Computed values

Within RPBE on rescaled r2SCAN geometries, an isolated 0.44 nm thick (100) slab of osmium monosilicide [Pm-3m] (3-layer slab, Si-terminated on both sides) is found to have a density of states at the Fermi level of 0.474 states/(eV atom).
Within PBEsol on rescaled r2SCAN geometries, a free-standing 0.66 nm thick (101) film of Ru2Al3 [I4/mmm] (11 atomic layers, both faces Al-terminated and cut 0.58 Å above the next Al layer) is found to have a density of states at the Fermi level of 0.333 states/(eV atom).